First-principles data

At the r2SCAN+rVV10 level, Ag1 F6 Li1 in R-3 shows a formation enthalpy of -1.47 eV per atom.
According to DFT-r2SCAN, Be1 N2 Si1 in P-4m2 has a formation enthalpy of -1.39 eV per atom.
At the DFT-PBEsol level, the (30-31) surface of Ba1 Ga1 Sc1 in P-62m shows a surface energy of 0.60 J m-2.
At the DFT-r2SCAN level, the (101) surface of LuMgAlO4 in Pnma shows a surface energy of 1.74 J m-2.